Relaxed structures from a DFT study of these cases:
- a Ge dangling bond (backed by two Ge and one O) with added SH near the interface of Al2O3 on Ge(001)
- a Ge dangling bond (backed by two Ge and one O) near the interface of Al2O3 on Ge(001)

They can include metastable forms and reference structures, such as a clean host or a free molecule. Learned potentials proposed many of the starting structures, and made any amorphous part.

A periodic cell (Al52Ge96H4O90S), relaxed in r2SCAN:
243
Lattice="11.3521 0 0 0 11.3521 0 0.9681 0.4424 29.8057" pbc="T T T"
O 8.514 8.748 0.085
Ge 5.009 10.577 0.416
Ge 2.053 1.955 0.52
Ge 4.391 4.23 0.483
Ge 7.471 1.425 0.684
Ge 10.584 4.885 0.725
Ge 1.068 6.543 0.812
Ge 7.452 7.446 0.836
Ge 9.871 9.71 0.876
Ge 3.348 0.324 1.891
Ge 5.97 2.939 1.915
Ge 0.287 3.039 1.909
Ge 3.071 5.743 1.953
Ge 5.819 8.805 1.971
Ge 8.842 5.859 2.1
Ge 0.234 8.476 2.071
Ge 8.766 0.069 2.185
Ge 1.746 10.13 3.215
Ge 4.457 7.263 3.329
Ge 10.273 1.563 3.381
Ge 7.33 4.417 3.365
Ge 4.628 1.603 3.497
Ge 1.75 4.311 3.457
Ge 7.324 10.008 3.534
Ge 10.18 7.239 3.618
Ge 0.353 0.146 4.77
Ge 8.79 2.984 4.776
Ge 5.925 5.863 4.775
Ge 3.073 8.692 4.757
Ge 5.974 0.139 4.903
Ge 3.153 2.954 4.899
Ge 0.307 5.756 4.861
Ge 8.761 8.657 4.967
Ge 4.549 4.438 6.249
Ge 10.205 4.375 6.242
Ge 1.686 7.254 6.23
Ge 4.508 10.064 6.234
Ge 10.242 10.118 6.245
Ge 1.723 1.531 6.279
Ge 7.405 1.575 6.267
Ge 7.334 7.21 6.297
Ge 3.131 0.114 7.684
Ge 8.829 0.169 7.683
Ge 0.269 2.971 7.655
Ge 5.965 3.001 7.662
Ge 3.117 5.845 7.654
Ge 8.797 5.793 7.666
Ge 0.263 8.656 7.66
Ge 5.925 8.667 7.668
Ge 4.548 1.557 9.09
Ge 10.225 1.588 9.103
Ge 1.689 4.408 9.073
Ge 7.4 4.385 9.087
Ge 10.195 7.23 9.099
Ge 4.521 7.255 9.077
Ge 1.69 10.064 9.069
Ge 7.373 10.084 9.077
Ge 5.974 5.837 10.434
Ge 5.995 0.171 10.527
Ge 11.661 0.166 10.464
Ge 3.072 2.945 10.493
Ge 8.794 2.975 10.527
Ge 11.636 5.822 10.526
Ge 3.091 8.654 10.48
Ge 8.767 8.654 10.513
Ge 4.547 4.406 11.784
Ge 10.206 10.154 11.836
Ge 10.237 4.361 11.943
Ge 7.324 7.217 11.933
Ge 1.689 7.287 11.949
Ge 4.498 10.088 11.86
Ge 1.665 1.529 11.991
Ge 7.416 1.575 12
Ge 3.175 5.79 13.227
Ge 5.913 3.063 13.279
Ge 8.802 5.795 13.306
Ge 5.85 8.67 13.292
Ge 11.626 8.834 13.285
Ge 3.127 11.443 13.379
Ge 8.925 11.518 13.396
Ge 11.535 2.871 13.452
Ge 1.824 4.302 14.606
Ge 10.179 7.394 14.578
Ge 7.333 10.093 14.591
Ge 4.643 1.504 14.698
Ge 7.441 4.308 14.758
Ge 4.463 7.202 14.753
Ge 1.636 10.159 14.912
Ge 10.098 1.621 15.14
Ge 11.757 5.936 15.663
Ge 6.42 0.486 15.972
Ge 6.267 6.054 15.979
Ge 8.553 8.589 16.014
Ge 3.111 2.792 16.101
Ge 2.752 8.344 16.157
Ge 7.911 2.451 16.368
Ge 0.554 0.438 16.565
O 7.463 7.249 16.655
S 10.132 4.93 16.788
O 1.436 7.028 16.813
O 1.761 1.92 17.085
H 5.866 11.487 17.339
O 6.383 3.132 17.381
H 10.789 3.928 17.421
O 9.107 9.49 17.377
O 3.575 9.103 17.465
O 3.589 3.54 17.649
O 5.789 5.843 17.715
O 8.706 2.294 18.062
O 11.711 10.999 18.088
O 6.476 9.146 18.195
Al 5.258 4.222 18.397
Al 6.607 7.341 18.543
Al 1.864 3.124 18.583
Al 0.959 6.733 18.586
Al 4.78 9.16 18.684
O 1.664 5.058 18.819
Al 7.051 2.395 18.983
O 11.42 3.016 19.011
Al 8.357 9.357 18.988
O 5.78 1.258 19.216
O 1.265 8.309 19.164
O 10.773 6.197 19.429
O 8.145 7.565 19.395
Al 11.702 9.765 19.378
Al 9.857 2.181 19.56
O 5.063 7.664 19.576
O 6.607 3.938 19.735
O 4.365 4.768 19.826
O 10.068 9.153 19.841
O 4.452 10.378 19.923
Al 11.211 4.554 20.086
O 7.707 10.636 20.051
O 2.502 2.992 20.234
Al 6.022 11.272 20.215
Al 2.71 4.915 20.341
O 8.102 1.87 20.359
Al 9.79 7.433 20.356
O 10.253 0.667 20.571
O 9.775 3.704 20.704
O 1.358 10.68 20.697
Al 5.622 4.413 21.14
O 2.954 6.567 21.084
Al 3.097 10.462 21.09
O 1.08 4.939 21.322
Al 4.529 7.485 21.266
Al 8.53 11.641 21.367
Al 8.402 3.098 21.623
Al 11.616 0.416 21.662
O 5.654 6.111 21.703
O 8.78 6.967 21.833
O 11.183 7.387 21.764
Al 2.722 2.373 21.882
O 3.451 0.638 22.02
Al 1.406 6.601 21.95
O 3.513 8.978 22.007
O 6.268 11.509 21.991
O 4.566 3.289 22.068
O 6.244 8.497 22.116
O 0.963 1.876 22.328
O 7.262 4.198 22.349
Al 7.073 6.963 22.291
O 8.803 1.648 22.59
O 8.497 10.316 22.692
Al 4.912 0.589 23.065
Al 10.037 7.093 23.077
Al 6.759 9.848 23.125
O 11.266 10.868 23.166
O 2.575 3.228 23.508
O 1.748 6.673 23.611
Al 4.296 3.447 23.819
Al 3.851 9.054 23.763
O 5.11 10.365 23.872
O 7.395 6.425 23.962
Al 9.753 10.234 23.991
Al 0.894 2.675 24.058
Al 7.112 4.57 24.11
O 10.387 5.77 24.242
O 9.99 8.44 24.202
O 4.832 1.815 24.319
Al 8.86 1.818 24.301
O 10.289 2.878 24.439
O 4.446 7.589 24.39
O 5.305 4.759 24.531
O 7.37 2.748 24.59
O 2.584 10 24.643
Al 1.043 10.894 24.568
Al 12.136 5.904 24.736
O 7.136 9.103 24.85
O 9.021 11.552 25.014
O 1.312 1.215 25.063
O 0.871 4.218 25.193
Al 9.936 4.386 25.404
Al 4.902 6.329 25.441
Al 7.647 7.451 25.385
O 11.213 10.052 25.597
O 8.157 4.701 25.686
Al 10.718 8.239 25.958
Al 5.171 1.457 26.063
O 12.017 6.961 26.153
O 6.574 11.717 26.196
Al 7.299 3.231 26.347
Al 6.419 9.958 26.286
O 9.046 7.619 26.43
Al 3.242 10.127 26.369
O 3.72 0.56 26.46
O 6.34 6.868 26.478
O 2.764 3.076 26.663
O 3.77 5.862 26.719
Al 2.122 1.421 26.767
O 5.647 2.97 26.83
Al 8.388 11.664 26.754
O 8.503 2.134 26.938
Al 0.914 3.819 26.969
O 2.758 8.489 26.968
O 4.877 9.584 26.97
O 10.451 4.038 27.061
O 1.693 10.951 27.235
Al 2.146 6.814 27.275
O 7.912 9.945 27.341
Al 11.262 10.559 27.448
O 11.936 2.148 27.502
Al 3.472 4.328 27.612
O 9.98 11.728 27.594
O 10.714 8.892 27.673
Al 10.139 2.261 27.779
O 1.781 5.068 27.875
Al 8.982 8.652 27.962
Al 6.395 6.81 28.284
Al 3.883 8.599 28.439
O 6.237 5.172 28.874
O 8 7.442 28.911
H 5.534 10.539 28.866
O 2.616 1.345 28.991
O 2.55 7.311 28.977
Al 2.136 11.024 29.003
O 5.25 7.776 29.079
H 10.967 5.061 29.158
O 11.77 10.788 29.312
O 9.614 2.595 29.445
O 3.955 3.76 29.369
O 3.297 9.903 29.465
O 7.313 0.749 29.661

A periodic cell (Al52Ge96H4O90S), relaxed in r2SCAN:
243
Lattice="11.3521 0 0 0 11.3521 0 0.9681 0.4424 29.8057" pbc="T T T"
O 8.522 8.758 0.086
Ge 5.016 10.588 0.415
Ge 2.061 1.965 0.522
Ge 4.398 4.24 0.484
Ge 7.478 1.435 0.684
Ge 10.591 4.895 0.726
Ge 1.075 6.553 0.813
Ge 7.46 7.457 0.836
Ge 9.879 9.721 0.876
Ge 3.356 0.334 1.892
Ge 5.977 2.949 1.915
Ge 0.294 3.049 1.91
Ge 3.078 5.753 1.954
Ge 5.826 8.815 1.971
Ge 8.849 5.869 2.101
Ge 0.241 8.487 2.071
Ge 8.773 0.079 2.187
Ge 1.754 10.141 3.216
Ge 4.464 7.273 3.329
Ge 10.28 1.574 3.382
Ge 7.337 4.428 3.366
Ge 4.636 1.614 3.498
Ge 1.756 4.322 3.459
Ge 7.33 10.019 3.535
Ge 10.187 7.251 3.619
Ge 0.361 0.157 4.771
Ge 8.797 2.995 4.777
Ge 5.932 5.874 4.775
Ge 3.08 8.703 4.758
Ge 5.981 0.15 4.904
Ge 3.16 2.965 4.899
Ge 0.314 5.768 4.862
Ge 8.768 8.668 4.967
Ge 4.555 4.449 6.25
Ge 10.212 4.386 6.243
Ge 1.693 7.265 6.231
Ge 4.514 10.076 6.235
Ge 10.248 10.129 6.245
Ge 1.73 1.543 6.28
Ge 7.412 1.586 6.268
Ge 7.341 7.221 6.298
Ge 3.137 0.125 7.686
Ge 8.836 0.181 7.683
Ge 0.277 2.984 7.655
Ge 5.972 3.013 7.663
Ge 8.802 5.804 7.668
Ge 3.125 5.856 7.656
Ge 0.27 8.668 7.66
Ge 5.933 8.679 7.668
Ge 4.555 1.569 9.092
Ge 10.231 1.603 9.102
Ge 1.698 4.419 9.076
Ge 7.403 4.397 9.09
Ge 10.203 7.241 9.099
Ge 4.529 7.267 9.078
Ge 1.695 10.077 9.069
Ge 7.38 10.096 9.077
Ge 5.977 5.849 10.439
Ge 6.003 0.183 10.527
Ge 11.667 0.182 10.462
Ge 3.082 2.958 10.498
Ge 8.8 2.989 10.529
Ge 11.644 5.834 10.528
Ge 3.097 8.667 10.478
Ge 8.775 8.665 10.512
Ge 4.554 4.419 11.796
Ge 10.213 10.168 11.832
Ge 10.244 4.373 11.944
Ge 7.334 7.228 11.933
Ge 4.505 10.1 11.858
Ge 1.672 1.54 11.991
Ge 7.425 1.585 12.002
Ge 1.7 7.298 11.95
Ge 3.176 5.799 13.239
Ge 5.927 3.075 13.286
Ge 8.812 5.808 13.309
Ge 5.853 8.677 13.288
Ge 11.641 8.854 13.277
Ge 3.137 11.458 13.377
Ge 8.93 11.523 13.398
Ge 11.537 2.878 13.452
Ge 1.802 4.326 14.617
Ge 10.175 7.434 14.568
Ge 7.318 10.113 14.588
Ge 4.639 1.529 14.701
Ge 7.46 4.318 14.767
Ge 4.47 7.216 14.758
Ge 1.646 10.175 14.91
Ge 10.106 1.619 15.14
Ge 11.739 5.982 15.659
Ge 6.412 0.507 15.974
Ge 6.276 6.064 15.98
Ge 8.543 8.618 16.01
Ge 3.104 2.815 16.103
Ge 2.756 8.359 16.16
Ge 7.929 2.451 16.372
Ge 0.563 0.445 16.567
O 7.516 7.224 16.654
O 1.442 7.043 16.814
S 10.273 4.795 16.852
O 1.767 1.922 17.083
H 9.402 5.805 17.051
H 5.87 11.5 17.344
O 6.394 3.142 17.38
O 9.11 9.502 17.378
O 3.573 9.116 17.471
O 3.595 3.548 17.649
O 5.802 5.853 17.718
O 8.702 2.269 18.064
O 11.723 10.992 18.082
O 6.476 9.132 18.176
Al 5.262 4.226 18.397
Al 1.851 3.115 18.593
Al 0.975 6.734 18.59
Al 6.604 7.343 18.56
Al 4.784 9.166 18.683
O 1.667 5.057 18.822
Al 7.054 2.396 18.983
Al 8.367 9.361 18.99
O 11.448 2.975 19.059
O 5.779 1.263 19.213
O 1.276 8.31 19.173
O 10.771 6.211 19.41
O 8.153 7.565 19.391
Al 11.712 9.767 19.379
Al 9.87 2.184 19.553
O 5.065 7.673 19.583
O 6.613 3.942 19.735
O 4.374 4.781 19.825
O 10.074 9.156 19.837
O 4.459 10.383 19.924
Al 11.215 4.548 20.048
O 7.705 10.634 20.05
O 2.527 2.998 20.235
Al 6.025 11.282 20.219
Al 2.716 4.912 20.34
O 8.101 1.87 20.36
Al 9.801 7.438 20.361
O 10.252 0.664 20.572
O 9.761 3.724 20.676
O 1.364 10.686 20.696
Al 5.628 4.42 21.14
O 2.957 6.565 21.087
Al 3.102 10.467 21.091
O 1.072 4.941 21.306
Al 4.527 7.487 21.272
Al 8.534 11.649 21.365
Al 8.406 3.108 21.613
Al 11.618 0.424 21.659
O 5.659 6.118 21.706
O 8.782 6.977 21.834
O 11.184 7.389 21.761
Al 2.728 2.377 21.882
Al 1.403 6.594 21.945
O 3.458 0.642 22.022
O 3.518 8.982 22.008
O 6.274 11.518 21.993
O 4.577 3.294 22.07
O 6.249 8.505 22.12
O 0.969 1.88 22.328
O 7.269 4.207 22.349
Al 7.077 6.971 22.295
O 8.814 1.661 22.586
O 8.501 10.325 22.692
Al 4.918 0.597 23.067
Al 10.04 7.099 23.078
Al 6.765 9.855 23.126
O 11.272 10.875 23.165
O 2.582 3.236 23.506
O 1.747 6.675 23.605
Al 4.303 3.454 23.819
Al 3.858 9.061 23.764
O 5.117 10.372 23.873
O 7.401 6.432 23.965
Al 9.759 10.242 23.989
Al 0.901 2.682 24.057
Al 7.119 4.576 24.11
O 10.391 5.777 24.245
O 9.997 8.448 24.201
O 4.837 1.823 24.321
Al 8.867 1.827 24.297
O 10.296 2.885 24.441
O 4.449 7.595 24.391
O 5.312 4.766 24.532
O 7.376 2.754 24.591
O 2.59 10.007 24.644
Al 1.049 10.901 24.566
Al 12.14 5.91 24.737
O 7.143 9.111 24.852
O 9.027 11.561 25.012
O 1.319 1.222 25.062
O 0.878 4.225 25.193
Al 9.941 4.392 25.406
Al 4.91 6.336 25.441
Al 7.654 7.459 25.387
O 11.221 10.059 25.598
O 8.162 4.707 25.687
Al 10.726 8.247 25.958
Al 5.177 1.465 26.065
O 12.025 6.969 26.153
O 6.58 11.726 26.197
Al 7.305 3.238 26.348
Al 6.426 9.967 26.287
O 9.053 7.628 26.431
Al 3.249 10.134 26.37
O 3.727 0.567 26.462
O 6.347 6.877 26.479
O 2.771 3.082 26.663
O 3.778 5.869 26.72
Al 2.128 1.428 26.765
O 5.652 2.979 26.832
Al 8.395 11.673 26.753
O 8.509 2.142 26.942
Al 0.921 3.826 26.97
O 2.765 8.496 26.969
O 4.883 9.592 26.971
O 10.459 4.046 27.062
O 1.701 10.959 27.236
Al 2.155 6.821 27.276
O 7.919 9.954 27.341
Al 11.27 10.567 27.447
O 11.944 2.155 27.502
Al 3.482 4.334 27.611
O 9.987 11.736 27.593
O 10.721 8.9 27.673
Al 10.147 2.269 27.78
O 1.789 5.075 27.875
Al 8.989 8.661 27.961
Al 6.402 6.82 28.286
Al 3.891 8.608 28.44
O 6.245 5.182 28.876
O 8.007 7.452 28.912
H 5.538 10.552 28.865
O 2.623 1.353 28.994
O 2.559 7.317 28.978
Al 2.143 11.033 29.004
O 5.258 7.786 29.082
H 10.974 5.069 29.159
O 11.777 10.798 29.313
O 9.625 2.603 29.447
O 3.964 3.768 29.37
O 3.303 9.91 29.467
O 7.32 0.758 29.663

A periodic cell (Al52Ge96H4O90S), relaxed in HSE06:
243
Lattice="11.3521 0 0 0 11.3521 0 0.9681 0.4424 29.8057" pbc="T T T"
O 8.526 8.745 0.084
Ge 5.001 10.567 0.441
Ge 2.051 1.958 0.53
Ge 4.381 4.235 0.487
Ge 7.46 1.427 0.678
Ge 10.592 4.888 0.742
Ge 1.07 6.554 0.813
Ge 7.461 7.455 0.826
Ge 9.873 9.713 0.865
Ge 3.342 0.324 1.902
Ge 5.966 2.944 1.915
Ge 0.299 3.047 1.929
Ge 3.072 5.751 1.958
Ge 5.833 8.805 1.986
Ge 8.841 5.866 2.103
Ge 0.235 8.487 2.071
Ge 8.772 0.079 2.178
Ge 1.748 10.134 3.222
Ge 4.463 7.266 3.336
Ge 10.278 1.567 3.386
Ge 7.33 4.42 3.366
Ge 4.629 1.609 3.501
Ge 1.756 4.323 3.469
Ge 7.335 10.019 3.539
Ge 10.182 7.247 3.619
Ge 0.357 0.149 4.777
Ge 8.793 2.99 4.777
Ge 5.929 5.866 4.781
Ge 3.078 8.698 4.761
Ge 5.979 0.147 4.906
Ge 3.159 2.961 4.907
Ge 0.31 5.766 4.865
Ge 8.768 8.666 4.972
Ge 10.209 4.381 6.244
Ge 1.691 7.261 6.236
Ge 4.514 10.07 6.237
Ge 1.727 1.538 6.284
Ge 7.411 1.582 6.271
Ge 4.555 4.443 6.258
Ge 7.34 7.217 6.3
Ge 10.248 10.124 6.252
Ge 3.138 0.12 7.689
Ge 8.834 0.175 7.688
Ge 0.275 2.98 7.658
Ge 5.971 3.006 7.669
Ge 8.801 5.799 7.671
Ge 3.122 5.85 7.661
Ge 0.268 8.661 7.667
Ge 5.931 8.674 7.672
Ge 4.555 1.563 9.098
Ge 10.229 1.599 9.105
Ge 1.697 4.413 9.081
Ge 7.403 4.391 9.094
Ge 10.201 7.234 9.105
Ge 4.527 7.262 9.082
Ge 1.695 10.071 9.073
Ge 7.379 10.09 9.083
Ge 5.978 5.844 10.442
Ge 6.004 0.177 10.534
Ge 11.668 0.178 10.463
Ge 3.08 2.95 10.504
Ge 8.798 2.982 10.534
Ge 11.643 5.827 10.535
Ge 3.094 8.66 10.484
Ge 8.773 8.658 10.52
Ge 4.558 4.411 11.797
Ge 10.214 10.163 11.833
Ge 10.243 4.365 11.95
Ge 7.333 7.22 11.942
Ge 4.503 10.092 11.862
Ge 1.67 1.534 11.997
Ge 7.425 1.578 12.011
Ge 1.697 7.291 11.958
Ge 3.177 5.788 13.239
Ge 5.928 3.071 13.293
Ge 8.813 5.799 13.318
Ge 5.85 8.668 13.293
Ge 11.639 8.851 13.282
Ge 3.136 11.45 13.38
Ge 8.936 11.519 13.402
Ge 11.534 2.869 13.457
Ge 1.802 4.316 14.615
Ge 10.169 7.432 14.574
Ge 7.321 10.109 14.584
Ge 4.634 1.527 14.702
Ge 7.459 4.314 14.779
Ge 4.468 7.205 14.761
Ge 1.651 10.164 14.915
Ge 10.107 1.611 15.149
Ge 11.746 5.982 15.654
Ge 6.415 0.506 15.965
Ge 6.273 6.059 15.993
Ge 8.531 8.61 16.017
Ge 3.094 2.805 16.111
Ge 2.756 8.343 16.165
Ge 7.925 2.449 16.378
Ge 0.568 0.434 16.565
O 7.504 7.225 16.651
S 10.287 4.793 16.842
O 1.448 7.031 16.807
H 9.413 5.797 17.041
O 1.76 1.912 17.081
H 5.874 11.473 17.329
O 6.387 3.135 17.384
O 9.096 9.489 17.382
O 3.577 9.091 17.474
O 3.585 3.536 17.651
O 5.808 5.843 17.725
O 8.697 2.273 18.06
O 11.719 10.974 18.071
O 6.47 9.121 18.189
Al 5.26 4.213 18.403
Al 1.845 3.111 18.595
Al 0.963 6.718 18.585
Al 6.598 7.337 18.571
Al 4.779 9.152 18.689
O 1.663 5.049 18.816
Al 7.047 2.377 18.978
Al 8.366 9.345 18.994
O 11.441 2.97 19.058
O 5.792 1.226 19.197
O 1.257 8.294 19.159
O 10.763 6.195 19.405
O 8.149 7.553 19.393
Al 11.706 9.755 19.37
Al 9.863 2.179 19.554
O 5.061 7.663 19.588
O 6.595 3.913 19.742
O 4.368 4.773 19.825
O 10.072 9.14 19.835
O 4.456 10.369 19.927
Al 11.206 4.537 20.044
O 7.71 10.617 20.056
O 2.52 2.992 20.235
Al 6.03 11.259 20.216
Al 2.708 4.904 20.334
O 8.102 1.854 20.351
Al 9.798 7.424 20.361
O 10.255 0.66 20.573
O 9.751 3.712 20.67
O 1.363 10.669 20.692
Al 5.617 4.409 21.141
O 2.946 6.554 21.085
Al 3.101 10.454 21.092
O 1.066 4.929 21.294
Al 4.518 7.474 21.273
Al 8.538 11.639 21.36
Al 8.392 3.097 21.601
Al 11.623 0.411 21.655
O 5.651 6.107 21.704
O 8.773 6.97 21.835
O 11.171 7.366 21.755
Al 2.727 2.368 21.881
Al 1.391 6.576 21.938
O 3.455 0.631 22.015
O 3.515 8.97 22.011
O 6.264 11.495 21.99
O 4.566 3.285 22.069
O 6.242 8.488 22.124
O 0.974 1.864 22.327
O 7.259 4.2 22.338
Al 7.068 6.957 22.295
O 8.803 1.654 22.575
O 8.497 10.316 22.686
Al 4.911 0.578 23.061
Al 10.033 7.086 23.076
Al 6.76 9.844 23.117
O 11.277 10.862 23.161
O 2.58 3.22 23.506
O 1.725 6.656 23.596
Al 4.3 3.436 23.815
Al 3.858 9.047 23.766
O 5.114 10.358 23.87
O 7.39 6.418 23.962
Al 9.762 10.23 23.973
Al 0.899 2.668 24.052
Al 7.108 4.564 24.099
O 10.38 5.767 24.244
O 9.997 8.439 24.192
O 4.832 1.804 24.312
Al 8.866 1.817 24.286
O 10.296 2.872 24.423
O 4.433 7.578 24.397
O 5.301 4.751 24.531
O 7.372 2.742 24.561
O 2.591 10.001 24.643
Al 1.048 10.891 24.567
Al 12.125 5.901 24.735
O 7.131 9.094 24.844
O 9.032 11.547 24.991
O 1.315 1.212 25.057
O 0.867 4.214 25.185
Al 9.934 4.372 25.391
Al 4.896 6.319 25.445
Al 7.636 7.445 25.382
O 11.219 10.046 25.589
O 8.156 4.685 25.668
Al 10.712 8.238 25.946
Al 5.176 1.446 26.055
O 12.018 6.969 26.143
O 6.58 11.708 26.174
Al 7.306 3.211 26.315
Al 6.416 9.955 26.273
O 9.038 7.617 26.418
Al 3.243 10.134 26.368
O 3.717 0.568 26.464
O 6.334 6.863 26.478
O 2.752 3.083 26.681
O 3.761 5.861 26.726
Al 8.396 11.652 26.721
Al 2.115 1.425 26.758
O 5.67 2.946 26.818
O 8.519 2.12 26.888
Al 0.902 3.818 26.961
O 10.444 4.033 27.048
O 2.756 8.496 26.97
O 4.874 9.593 26.96
O 1.69 10.958 27.227
Al 2.139 6.826 27.272
O 7.91 9.945 27.324
Al 11.26 10.555 27.435
O 11.927 2.147 27.488
Al 3.434 4.345 27.629
O 9.977 11.721 27.578
O 10.7 8.892 27.656
Al 10.132 2.253 27.76
O 1.756 5.08 27.867
Al 8.973 8.651 27.942
Al 6.385 6.817 28.285
Al 3.875 8.606 28.436
O 6.231 5.19 28.894
O 7.991 7.458 28.91
H 5.531 10.514 28.896
O 2.587 1.351 29.015
O 2.543 7.313 28.976
Al 2.128 11.03 28.993
O 5.241 7.785 29.072
H 10.976 5.046 29.177
O 11.766 10.775 29.298
O 9.58 2.585 29.415
O 3.941 3.769 29.38
O 3.288 9.911 29.455
O 7.288 0.749 29.699
